Calculated properties

Compound	Space group	Method	Remark	Bulk modulus B [GPa]
Mg3ZnSe4	R-3m	DFT (PBEsol)	-	69
Fe2Bi2O7	C2/m	r2SCAN meta-GGA	doubtful	56
CaNiRuSi2	I-4m2	HSE06 hybrid DFT	-	125
ZrVRu2	P4/mmm	PET-OMat-S (machine-learned potential)	-	197
Mo4Cu	I4/m	PET-OMat-S (machine-learned potential)	-	212
CdPbAs2	P-4m2	vdW-DF2	-	33
CsInCl2	R-3m	DFT (PBEsol)	-	19
Si3CO8	C2	r2SCAN meta-GGA	-	64
CdZn7Te8	P3m1	DFT (PBEsol)	-	48
Zn8Sn3GeO16	Cm	rigid-ion Morse (force field)	-	133
NaGaSnO4	I-4	DFT-LDA	doubtful: it relaxed to a cell whose proportions differ from the given one's by over 8%	40
BaMg2H6	P4/mmm	DFT (PBEsol)	-	41
Y4MnFeZn2C2	I4/mmm	DFT (PBEsol)	-	102
Ba2MgSeO6	Fm-3m	DFT-LDA	-	141
Ti3In	Pm-3n	DFT (PBEsol)	-	118
Sc2Ni2GeSi	P-6m2	DFT (PBEsol)	-	132